Bi2Br3I3, 2D slab, +4.8% uniaxial strain in its plane, at right angles to a shortest lattice vector, other dimensions held
functional: HSE06@PBE
remark: doubtful
E_vac − E_CBM: 4.0 eV

orthorhombic Pd2Au (Cmcm), at 2 GPa
functional: GGA-PBE
DOS within ~0.2 eV of EF: 1.216 states/eV per atom

orthorhombic Pb2ZnV2O8 (Cmce)
functional: r²SCAN
net spin moment: 0.0 Bohr magnetons per atom

hexagonal MgZnO2 (P-6m2), +1.6% uniaxial strain along [0001], other dimensions held
functional: r²SCAN
energy difference ΔE with respect to the unstrained lattice: 1.723 meV/atom
σ_uniaxial (tensile > 0): 3.395 GPa

hexagonal Mn2OS (P-6m2), at 10 GPa
functional: GGA-PBEsol
net spin moment: 1.1 Bohr magnetons per atom

tetragonal IrPtAgAl (P4mm)
functional: GGA-PBE
elastic stiffness c13: 145.1 GPa
elastic stiffness c33: 171.4 GPa
elastic stiffness c44: 65.39 GPa
orientationally averaged unscreened plasma frequency: 5.585 eV
unscreened plasma energy in the basal plane: 6.095 eV
Drude plasma frequency for light polarized along c: 4.390 eV

B1 tantalum carbide
functional: GGA-PBE
remark: without LO-TO splitting
ω_max(Γ): 548 cm^-1

rhombohedral HgZnTe2 (R3m), +2% biaxial strain in the (11-20) plane
functional: Stillinger-Weber (force field)
energy difference ΔE with respect to the unstrained lattice: 5.657 meV/atom
mean biaxial stress (tension positive): 1.445 GPa

1T-TiSSe
functional: optB88-vdW
DOS within ~0.2 eV of EF: 0.196 states/eV per atom
mean magnitude of the group velocity on the Fermi surface: 3.310 10⁵ m/s
G_VRH: 24.97 GPa
Young's modulus E in the Hill approximation: 61.67 GPa
elastic stiffness c11: 125.3 GPa
elastic stiffness c12: 29.33 GPa

rhombohedral Al2SeS (R3m)
functional: r2SCAN+D3(BJ)
cell volume per atom: 23 Å^3/atom

2H-WS2 (P63/mmc)
functional: LDA
bulk modulus B0: 74 GPa
lab value: bulk modulus = 61 GPa

tetragonal Cs2CdSnCl6 (P4/mmm), on the lattice of Cs2PbSnCl6
functional: GGA-PBEsol
avg. NN distance rNN: 2.923 angstrom
average distance from the Cd site to its 6 nearest neighbors: 2.724 angstrom

bcc titanium
functional: GGA-PBE
remark: doubtful: the cell is unstable against strain in DFT
elastic stiffness c11: 93.81 GPa
elastic stiffness c12: 115.8 GPa
elastic stiffness c44: 41.23 GPa

InGaAlN3 (P3m1), +2.25% biaxial strain in the (0001) plane, other dimensions held
functional: r²SCAN
electron effective mass m*: 0.17 mₑ

InGa5P6 (Cm)
functional: GFN1-xTB (tight binding)
bulk modulus B0: 71 GPa

tetragonal TaNbCo6 (P4/mmm), at 12 GPa
functional: PET-OMAD-S (machine-learned potential)
cell volume per atom: 11 Å^3/atom

NaMg14Nb (P-6m2), +3% biaxial strain in the (11-20) plane, other dimensions held
functional: GGA-PBEsol
avg. NN distance rNN: 3.103 angstrom
min. Nb–1NN distance: 3.039 angstrom
longest Nb bond length in the first coordination shell: 3.244 angstrom

tetragonal Ni9Al3C (P4/mmm)
functional: GGA-PBEsol
DOS within ~0.4 eV of EF: 0.629 states/eV per atom

GaAlO3 (R-3c)
functional: GGA-PBEsol
theoretical density: 5.207 g/cc
avg. NN distance rNN: 1.843 angstrom
lattice constant a: 4.952 angstrom
unit cell dimension c: 13.04 angstrom
average distance from the Ga site to its 3 nearest neighbors: 1.827 angstrom

monoclinic NbWMo2 (P2/m), -1% biaxial strain in the (001) plane
functional: revTPSS
cell volume per atom: 16 Å^3/atom

Hf2ZrTi2N5 (R3m)
functional: LDA
cell volume per atom: 10 Å^3/atom

cubic Y2Pb2O7 (Fd-3m), on the lattice of Sb2Pb2O7
functional: r²SCAN
avg. NN distance rNN: 2.280 angstrom
average distance from the Y site to its 6 nearest neighbors: 2.264 angstrom

trigonal Cd2SeTe (P3m1)
functional: GGA-PBE
formation energy: -0.5 eV per atom

Pb2SeTe, 2D slab
functional: MS2
remark: doubtful
electron effective mass m*: 0.15 mₑ